DFT results

formula & symmetry & system & theory & remark & result \\
\hline
YPd & Cmcm & on the lattice of YNi & DFT-r2SCAN & without LO-TO splitting & ω_max(Γ) 204 cm-1 \\
O2 Sc2 Se1 & P-3m1, no. 164 & ε_[0001] = -3%, uniaxial & rVV10 & without LO-TO splitting & ω_max(Γ) 499 cm-1 \\
Pb1 Te1 & P63/mmc, no. 194 & ε_[11-20] = +1.6%, uniaxial & GAM & - & lowest zone-center optical phonon frequency (negative if imaginary) -55.91 cm-1 \\
Au5 Sr1 Zn1 & I-4m2, no. 119 & - & PET-OMat-S (machine-learned potential) & - & atomic volume 20.2 A^3/atom \\
Hf1 Ru4 V3 & P4/mmm, no. 123 & - & DFT-PBEsol & - & calculated density 10.88 g/cc; mean distance to the closest neighbouring atom 2.602 Å; lattice parameter along the a axis 4.263 Å; c-axis length 6.177 Å; mean distance between the hafnium site and the 8 closest atoms 2.697 Å \\
Al3 As1 Bi3 In1 & Pmm2, no. 25 & - & N12 & - & atomic volume 30.9 A^3/atom \\
Cd2 O6 Sr1 W1 & C2/m, no. 12 & - & PET-OMAD-S+D3(BJ) (machine-learned potential) & - & bulk modulus B0 127 GPa \\
Br2 H5 N1 & Imm2, no. 44 & under 2 GPa & HSE06+D3 & - & d_max from Br to its first coordination shell 2.041 Å; volume change -11.23 % \\
PbSe & I4/mmm & at 2 GPa & optB88-vdW & without LO-TO splitting & ω_max(Γ) 155 cm-1 \\
Ba3 Cd1 Rh6 Zn2 & C2/m, no. 12 & - & r2SCAN+SOC & - & computed bandgap energy 0.00 eV \\
Li1 Pd2 Y6 Zn3 & I4mm, no. 107 & - & DFT-r2SCAN & - & DOS near EF (about ±0.4 eV) 0.665 states/eV per atom \\
Ag1 B1 O2 & C2/c, no. 15 & - & r2SCAN+D3(BJ) & - & atomic volume 12.0 A^3/atom \\